orthorhombic intermetallic Ni2PtGa3 (Cmmm, orthorhombic), element: He
functional: the filling of voids (a learned potential's choice of filling)
helium atoms accommodated per host formula unit: 2